Calculated properties

According to HSE03, a neutral O vacancy (next to 1 Si) in Zr2GeSiO8 (I-4) (24-atom cell) has a calculated largest E_g near the Fermi energy of 2.849 eV and a calculated E_LUMO − E_HOMO of 2.849 eV.
According to DFT (PBEsol), monoclinic AgP4Sn2Tl (C2, monoclinic) has a lattice constant a of 8.310 Å, a b of 11.55 Å, a cell length c of 5.876 Å, a ρ_calc of 5.607 g/cm3, an average nearest-neighbour interatomic distance of 2.490 Å and an average bond length from Ag to its 4 closest atoms of 2.450 Å.